Calculated properties

r2SCAN gives a substitutional Se impurity at the As site neighboring a H interstitial defect in ZB GaAs (charge 0, C3v symmetry, local vibrational mode: the 2nd highest of 2, a bend or wag of H across its bond to Ga, 2-fold degenerate) a fraction of the mode's kinetic energy localized on the defect's H atom of 0.99.

r²SCAN with HSE06 band edges predicts that Sc on Ga's site in zinc-blende GaP (F-43m) (with the pure elements as reservoirs) (remark: not checked against measurements) has a defect formation enthalpy with the Fermi energy at midgap of -0.56 eV and a favoured charge state with the Fermi energy at the middle of the band gap of 0.00 e.

DD-r²SCAN predicts that a substitutional N impurity at the O site in ferroelectric orthorhombic HfO₂ (on the O site with 3 Hf neighbours at a mean 2.10 Å, net spin 1 μB at charge +2 and 0 μB at charge +1, in a metastable form at charge +2) (remark: such values missed their lab check) has a Franck–Condon shift dFC in charge state +2, from the geometry of charge state +1 of 1.41 eV, a Huang–Rhys factor for lattice relaxation after the charge-state change +1 → +2, evaluated in charge state +2 of 40, a 1D effective phonon energy ħΩ, charge +2, +2/+1 CCD of 31 meV, a Franck–Condon shift dFC in charge state +1, from the geometry of charge state +2 of 1.48 eV, a Huang–Rhys factor for lattice relaxation after the charge-state change +2 → +1, evaluated in charge state +1 of 40 and a 1D effective phonon energy ħΩ, charge +1, +2/+1 CCD of 32 meV.

harmonic transition-state theory on RPBE//rev-vdW-DF2 gives SiHCl₃(ads) → SiHCl₂(ads) + Cl(ads) on Ti₅Si₃(0001) with mixed Si/Ti termination (remark: the saddle has no imaginary mode on a rigid slab; the program warned about an electronic state; the barrier may be too low, as DFT didn't follow the whole path; it probably has a faster way to split) a log10 of the reactive sticking probability at 300 °C of 0.0.

PBEsol predicts that wurtzite GaN co-doped with Li (4.17% of cation sites) and Ta (4.17% of cation sites) (stress-free, one quasi-random Ga44Li2Ta2N48 cell, uniform polarization reversal through the layered hexagonal structure) (remark: not checked against measurements) has a barrier height for polarization switching of 365.0 meV per formula unit, an energy difference between the reversed and initial states at fixed dopant positions of 2.8 meV per formula unit and a half the switched polarization along c of 131.8 μC/cm2.

r²SCAN+rVV10 predicts that a polar o-phase (Pca21) Hf₀.₅Zr₀.₅O₂ (100) film with 6 layers of metal ions and vacuum on both sides (polar axis c, Hf and Zr in alternate planes, with 4 H2O taken up on each face per 26 Å² cell) (remark: not checked against measurements; the bare film is only metastable; some molecules are loosely bound and turn easily; sensitive to the arrangement of H) has an IE shift vs. bare film (from bulk Ev, avg. of both faces) of -2.21 eV.

rev-vdW-DF2//r²SCAN+rVV10 gives the etch step Br2(g) → Br (on a further Si) + Br (on the site's own Si), with the surface's Si-Si parted, and Si-H formed (the first reaction of Br2 near the Si-H end group's bond of (*Si)(*SiH)2SiH) on Si(110):H (1 H per top Si) (1.25 nm² cell) (remark: r2SCAN+rVV10 missed its lab check on barriers; a lower path may exist; another bond may react more easily) an E_act (adsorbed reactants → TS) of 0.75 eV, an ETS (relative to separated reactants) of 0.42 eV and an activation energy of the reverse reaction of 0.99 eV.

r²SCAN+rVV10 gives the band of the scissor of NH2 bonded to Hf and Si (mixed with the scissor of NH2 bonded to Hf; 4 modes per cell) at the reacting site before the step N-HfCl2(NH2)* + NH3 → N-HfCl(NH2)2* + HCl (earlier: HfCl4 binds at N-H and loses Cl as HCl, then NH3 replaces the grafted group's Cl with NH2, releasing HCl) on β-Si3N4(0001) with 6.0 NH2 and 6.0 NH per nm² (1.5 nm² cell) (remark: such values missed their lab check in r2SCAN+rVV10) a ν̃_harm of the band's lowest-wavenumber component of 1527 cm⁻¹, a harmonic frequency ω of the band's highest-frequency mode of 1574 cm⁻¹, an ω_harm for an E-field along the surface normal of 1547 cm⁻¹ and a harmonic vibrational wavenumber for polarisation in the surface plane of 1563 cm⁻¹.

LAK on r²SCAN geometries predicts that an O atom (bonded to 1 In and 2 Ga at 1.85 to 2.26 Å) in amorphous ternary oxide containing indium and gallium in a mole ratio of 1 to 2 (defect-free, quenched sample 3) (remark: such values missed their lab check; a learned potential made the glass) has a C_Q (e²qQ/h) of ¹⁷O of 5.59 MHz.

DD-PBE0 on HSE06 geometries predicts that N on O's site next to N on O's site in hexagonal La2O3 (P-3m1) (charge +2, spin 1, on the O site with 6 La at a mean 2.73 Å and the O site with 4 La at a mean 2.39 Å, about Cs symmetry, nucleus: La with 6 O at 2.31 to 2.86 Å and 1 N at 2.70 Å, 2.7 Å from the atom with the most spin, mean of 2 alike) (remark: the isotropic part lacks core polarization) has an isotropic HFCC for lanthanum-139 of 33.9 MHz and an anisotropic HF constant b of ¹³⁹La (defined by A∥ = a + 2b) of 7.16 MHz.

r2SCAN gives a substitutional Hf impurity at the Mo site in orthorhombic MoN (Pnma) (rich limits set by the pure elements or spontaneous vacancies, ignoring other compounds) (remark: not checked against measurements; the perfect host can distort, which makes this less sure) a defect formation energy of dissolved Hf, Mo-rich chemical potentials, bulk Hf reference of -1.94 eV and a defect formation energy of dissolved Hf, N-rich chemical potentials, bulk Hf reference of -2.97 eV.

HSE06 gives a Co interstitial defect in rhombohedral BaTiO₃ (R3m) (remark: a lower state may be missing; not converged with the cell's size; less sure for a partly filled d or f shell; a charge may not be stable; the carriers may be the host's own; the host's gap is unsure; this method missed its lab check) an acceptor ionization energy (0/-) of 3.66 eV and a (0/-) thermodynamic transition level below the conduction band edge of 0.50 eV.

r²SCAN+rVV10 gives polar orthorhombic (Pca21) Hf0.5Zr0.5O2 with Sr on 3.12% of the cation sites and compensating vacancies on 1.56% of the O sites (clamped to the polar phase's (001) plane at -1% biaxial strain, in its own lowest orientation, one quasi-random Zr16Hf15SrO63 cell) (remark: not checked against measurements) a relative energy with respect to the ferroelectric Pca2_1 film of 0.0 meV per formula unit.

HSE06 on r²SCAN geometries gives an O atom (bonded to 1 In, 1 Ga and 1 Zn; 2.79 Å from the defect) at an O vacancy with one H 3.9 Å away (charge -1; as H on metal; the missing O was bonded to 2 Ga and 1 Zn; the metals nearest to the vacant site are Zn at 1.2 Å, Ga at 1.8 Å, Ga at 2.2 Å, Zn at 3.1 Å and Zn at 3.6 Å) in a-InGaZnO (In:Ga:Zn = 1:3:2) (remark: such values missed their lab check; a learned potential made the glass; metals trap two of the electrons, and in HSE06 such forms are almost never as stable as charge +1; includes a lasting rearrangement of the glass) a C_Q (e²qQ/h) of ¹⁷O of 4.66 MHz.

ωB97X-D3(BJ) gives the gas-phase ligand exchange AlH(CH3)2 + SiH(CH3)3 → AlH2(CH3) + Si(CH3)4 a R_Al–C (reacting bond in reactant 1) of 1.95 Å, a Mayer bond order of the first reactant's reacting aluminum–carbon bond of 1.06, an Al partial charge in the first reactant (Hirshfeld scheme) of 0.55 e, a Si–H bond length (reacting bond, second reactant) of 1.49 Å, a Si–H Mayer bond order in the second reactant (reacting bond) of 0.94 and a charge on the silicon centre in the second reactant by Hirshfeld partitioning of 0.36 e.

rev-vdW-DF2 predicts that the elementary step Al(CH₃)I* + * → Al(CH₃)* + I* on Cu(111) has a transition-state Al–I bond length for the bond being broken of 3.35 Å, a TS imaginary mode frequency with a frozen slab (absolute value) of 45 cm⁻¹, a net QTAIM charge on the adsorbate in the transition state of 0.65 e and a ZPE correction to the forward barrier of 0.00 eV.

LDA gives polar Pca2₁ Hf₀.₅Zr₀.₅O₂ containing Ba on 6.25% of cation sites together with compensating O-site vacancies on 3.12% of O sites (clamped to the polar phase's (111) plane at 0% biaxial strain, in its own lowest orientation, one quasi-random Hf15Zr15Ba2O62 cell) (remark: not checked against measurements) a relative energy with respect to the ferroelectric Pca2_1 film of 0.0 meV per formula unit.

HSE06 gives a substitutional Mo impurity at the Zr site in monoclinic ZrO₂ (P2₁/c) (charge 0, spin 1, about C1 symmetry, nucleus: O with 3 Zr at 2.17 to 2.27 Å, 1 Mo at 2.20 Å and 1 O at 2.50 Å, 2.2 Å from the atom with the most spin) an isotropic ¹⁷O HFCC of 1.34 MHz, an anisotropic part b of the ¹⁷O hyperfine interaction (A∥ = a_iso + 2b) of 1.98 MHz, a ¹⁷O quadrupole coupling constant of -1.75 MHz, an EFG asymmetry parameter η of 0.40, a spin density integrated over the atom's Voronoi cell of 0.021 electrons and an integrated p spin density inside the atomic PAW sphere of -0.001 electrons.

r²SCAN+rVV10 gives the etch step (*Ge)SiHF2 + HF(g) + H2O(g) → *GeH + H2O(g) + SiHF3(g) (HF breaking the last Si-Ge back bond, with H2O as the proton's relay) on Ge(111), with one H on each top Ge atom (1.25 nm² cell) (remark: not checked against measurements) a total adsorption energy of the two co-adsorbed reactants (negative for exothermic adsorption) of -0.86 eV.

RPBE gives a 4-atom Mg cluster on Ru(0001) (unreacted with the surface) (remark: the same calculation in r2SCAN+rVV10 missed its lab check) an energy of the heaped or upright form relative to the flat-lying form of 1.27 eV.

r²SCAN+rVV10//rev-vdW-DF2 predicts that the reaction Hf(N(CH3)2)4(NH3)* → Hf(N(CH3)2)3(NH3)* + N(CH3)2* on Hf/N-terminated HfN(100) (remark: the same calculation in rev-vdW-DF2 missed its lab check) has an ETS − EIS, with the adsorbed reactant as initial state of 0.74 eV.

DLPNO-CCSD(T)/CBS//B3LYP-D4 plus ωB97M-V/SMD solvation predicts that the aqueous scission of the Si-C bond in SiF₃-CH₂SiH₃, modelling SiC or SiCO, by a pair of HF molecules (3 further explicit waters, etchant at 1 mol/L, its parts already together, associative path) (remark: this method missed its lab check) has a ΔG‡(25 °C, largest rise from reactants or any earlier minimum) of 153.0 kJ mol⁻¹ and a per-bond log10 TST rate (rate in s⁻¹) for 1 M preassociated etchant at T = 25 °C of -14.0.

DD-r²SCAN predicts that a Ga-on-Zn antisite neighboring interstitial O in monoclinic InGaZnO₄ (P2/m) (with its cations ordered, net spin 1 μB at charge 0 and 0 μB at charge -1) (remark: one charge is never the lowest (negative U); such values missed their lab check) has an emission FWHM at 0 K for hole capture in charge state -1 of 0.43 eV.

r2SCAN predicts that a free-standing 0.48 nm diameter [110] nanowire of Al3Zr (I4/mmm) (D023 structure, 6 atoms per repeat, as Al4Zr2) (remark: magnetic here, unlike the bulk, perhaps spuriously; a lower magnetic state may have been missed) has a max. site magnetic moment of 0.44 μ_B, a lowest signed atom-resolved magnetic moment (positive along the largest moment) of -0.03 μ_B and a sum of local magnetic moments per 6-atom cell of 0.86 μ_B.

PBEsol ΔSCF on HSE06 geometries gives an O atom (bonded to 3 Hf at 1.95 to 2.23 Å; 0.1 Å into the amorphous SiO2 from the SiO2/HfO2 interface nearest the channel's lower face) in a stack of HfO₂/SiO₂ bilayer on (001)-oriented Si₀.₅Ge₀.₅ epitaxially strained to the Si lattice (remark: atoms' shifts narrowly missed their lab check; one small model of the interface; the alloy is an ordered stand-in; a final state kept from drawing electrons into an empty level) an O 1s XPS chemical shift referenced to the mean line in the interior of the amorphous SiO₂ above the channel of -1.07 eV, an O 1s binding energy shift due to initial-state effects, relative to the line averaged over the interior of the amorphous SiO₂ film on the channel's upper side of 0.01 eV and a screening term in ΔEB(O 1s), with zero at the interior mean of the a-SiO₂ film on the top surface of the channel of -1.08 eV.

r2SCAN gives a substitutional Sn impurity at the B site in hexagonal ZrB₂ (P6/mmm) (remark: not checked against measurements; may not be converged with the cell's size) a dissolution energy of Sn with elemental bulk Sn and B as reference states of 6.88 eV.

PBEsol on HSE06 geometries gives an O vacancy with added N (charge -1; 0.3 Å into the orthorhombic Hf0.5Zr0.5O2 from the interface; nearest its centre are N at 0.0 Å, Si at 1.6 Å and Hf at 2.0 Å) in a stack of (100)-oriented orthorhombic Hf₀.₅Zr₀.₅O₂ on amorphous SiO₂ (remark: atoms' shifts narrowly missed their lab check; one small model of the interface; the alloy is an ordered stand-in) a defect-induced O 1s core-level binding energy shift (initial-state approximation, single atom at 2.7 Å from the defect centre, lower-valued of 2 groups there) of -0.51 eV, a defect-induced O 1s BE shift without final-state effects (one atom 2.7 Å from the defect center, higher signed value of the 2 site types there) of -0.36 eV, an initial-state contribution to the defect-induced O 1s binding-energy shift of an atom 3.0 Å from the defect's center of -0.22 eV, an initial-state contribution to the defect-induced O 1s binding-energy shift of an atom 3.1 Å from the defect's center of -0.25 eV, a defect-induced O 1s core-level binding energy shift (initial-state approximation, single atom at 3.2 Å from the defect centre, lower-valued of 2 groups there) of -0.36 eV and a defect-induced O 1s BE shift without final-state effects (one atom 3.2 Å from the defect center, higher signed value of the 2 site types there) of -0.26 eV.

optB88-vdW on rev-vdW-DF2 geometries predicts that an ordered monolayer of the phosphonic acid C10H6F17O3P (R-PO(OH)2 → RPO3* + H2, R = 1H,1H,2H,2H-perfluorodecyl) on pristine NiAl(110) (2.89 molecules per nm², 1 per cell) (remark: not checked against measurements) has an energy of reaction per attached molecule starting from the unfunctionalised substrate and the gas (negative if downhill) of -3.55 eV.

r2SCAN gives an O atom (bonded to 2 In and 2 Zn; 3.54 Å from the defect) at an O vacancy (charge 0; the missing O was bonded to 1 In and 3 Zn; nearest metals Zn at 1.5 Å, Zn at 1.6 Å, Zn at 1.6 Å, In at 2.4 Å and Zn at 3.6 Å) in a-InGaZnO (In:Ga:Zn = 1:1:4) (remark: not checked against measurements; a learned potential made the glass; with the core hole its sign may differ) an initial-state O 1s core-level shift (CLS) from the mean O binding energy in the defect-free film of 0.64 eV and an initial-state ΔBE(O 1s) vs. the same atom without the defect of -0.16 eV.

transition-state theory with Eckart tunneling on PW6B95-D3(BJ)//ωB97X-D3(BJ) predicts that the gas-phase oxidative addition Mo(EtCp)2 + NH3 → MoH(EtCp)2(NH2) (remark: the same calculation in ωB97M-V missed its lab check on rates; needs a change of spin, so may be far slower; another path, which needs no crossing of spins, may set the rate; may be far slower at low pressure) has a log10 of the high-pressure-limit rate constant (cm³ molecule⁻¹ s⁻¹) for the singlet pathway at 100 °C of -23.5, a log10 of the high-pressure-limit rate constant (cm³ molecule⁻¹ s⁻¹) for the singlet pathway at 200 °C of -21.7, a log10 of the high-pressure-limit rate constant (cm³ molecule⁻¹ s⁻¹) for the singlet pathway at 300 °C of -20.5 and a log10 of the high-pressure-limit rate constant (cm³ molecule⁻¹ s⁻¹) for the singlet pathway at 400 °C of -19.6.

r²SCAN with HSE06 band edges gives a substitutional Mo impurity at the Al site in rhombohedral perovskite LaAlO₃ (remark: such peaks were too low in GaN) a photoluminescence peak energy for radiative recombination of a valence-band hole with the defect in charge state +1 of 1.90 eV.

HSE06 gives O on N's site next to interstitial H in wurtzite AlN (P63mc) (net spin 1 μB at charge +1 and 0 μB at charge 0) (remark: one charge is never the lowest (negative U)) a mass-weighted lattice relaxation ΔQ between the +1 and 0 charge states of 1.52 amu^½ Å and a maximum displacement of any atom between the q = +1 and q = 0 geometries of 0.32 Å.